DFT results

CaMg14Si [Amm2]
functional: DFT-r2SCAN
L*: 94
CIELAB red-green coordinate a*: 0.00
CIE 1976 b* coordinate: 0.00
CIELAB chroma C*: 0.00

tetragonal RhRu₂Y₃ [P4/mmm, tetragonal], 99Ru nuclear gamma resonance (NGR) spectrum
functional: DFT-r2SCAN
Ru isomer shift relative to Ru metal: -0.19 mm/s
nuclear quadrupole coupling constant of ruthenium: 0.08 mm/s
electric field gradient (EFG) Vzz at ruthenium nuclei: 1.07 ×10²¹ V/m²
electric field gradient asymmetry η at the ruthenium nucleus: 0.00

monoclinic Br₈KPaTl₂ [P2/m, monoclinic]
functional: r²SCAN+rVV10 shifted to the HSE06 gap
589 nm refractive index along an indicatrix axis inclined at 25° to a: 1.99
nb(589 nm): 2.04
n(589 nm) at 23° from c: 2.11

pyrite-type cobalt ditelluride
functional: DFT-r2SCAN
electric field gradient (EFG) Vzz at cobalt nuclei: -2.93 ×10²¹ V/m²
electric field gradient asymmetry η at the cobalt nucleus: 0.00
absolute value of the nuclear quadrupole coupling constant of cobalt: 29.7 MHz
highest NQR transition frequency for Co: 6.37 MHz
electric field gradient (EFG) Vzz at tellurium nuclei: 32.3 ×10²¹ V/m²
electric field gradient asymmetry η at the tellurium nucleus: 0.00